First-principles data

formula & space group & functional & result \\
\hline
Rb5Ti24Cl29 & C2/m & r²SCAN+rVV10 & mean specific surface energy of the Wulff polyhedron 0.26 J m⁻²; percentage of total facet area from the dominant form in the equilibrium morphology 75 %; degree of flatness of the equilibrium particle shape 5.7; elongation of the Wulff polyhedron 1.11; energy of formation for a particle 5 nanometres in size -1.492 eV atom⁻¹ \\
HfSiSe & P4/nmm & r²SCAN+rVV10 & mean specific surface energy of the Wulff polyhedron 0.78 J m⁻²; percentage of total facet area from the dominant form in the equilibrium morphology 67 %; degree of flatness of the equilibrium particle shape 4.21; elongation of the Wulff polyhedron 1; sphericity of the Wulff shape 0.67; energy of formation for a particle 5 nanometres in size -0.974 eV atom⁻¹ \\
CaNiSi & P4/nmm & r2SCAN & mean specific surface energy of the Wulff polyhedron 0.81 J m⁻²; percentage of total facet area from the dominant form in the equilibrium morphology 46 %; degree of flatness of the equilibrium particle shape 1.97; elongation of the Wulff polyhedron 1; sphericity of the Wulff shape 0.84; energy of formation for a particle 5 nanometres in size -0.448 eV atom⁻¹ \\
trigonal CsCe$_6$O$_{12}$ & P$\bar{3}$m1, No. 164 & r2SCAN & mean specific surface energy of the Wulff polyhedron 0.54 J m⁻²; percentage of total facet area from the dominant form in the equilibrium morphology 50 %; degree of flatness of the equilibrium particle shape 1.97; elongation of the Wulff polyhedron 1; sphericity of the Wulff shape 0.80; energy of formation for a particle 5 nanometres in size -3.460 eV atom⁻¹ \\